Calculated properties

compound & functional & C-N distance in the transition state (breaking bond) [Å] & magnitude of the transition state's imaginary frequency (rigid slab) [cm-1] & net Bader charge on the adsorbate in the transition state [e] & zero-point correction to the forward barrier [eV] \\
\hline
CH$_3$N(CH)CH$_2$* → CH$_3$NCH$_2$* + CH* on Al-terminated NiAl(100) & rev-vdW-DF2 & 2.53 & 247 & -2.65 & -0.12 \\
the reaction CH3N* → CH3* + N* on Al/Ru-terminated RuAl(110) & rev-vdW-DF2 & 2.01 & 509 & -1.06 & -0.10 \\